HSE06 at r2SCAN's lattice gives In on Sn's site next to N on O's site in α-SnO in P4/nmm (charge -1, Cs symmetry) an average N–Sn bond length over 3 bonds to the defect N of 2.149 Å.